[DD-PBE0 on HSE06 geometries] GaN (gallium mononitride), Fe dopant on a Ga site adjacent to a B dopant on a Ga site, charge 0, spin 5/2, about C1 symmetry, nucleus: Ga with 4 N at 1.95 to 1.96 Å, 3.21 Å from the atom with the most spin: e²qQ/h for ⁶⁹Ga = 3.61 MHz, spin-up minus spin-down electron count in the atom's Voronoi cell = 0.009 electrons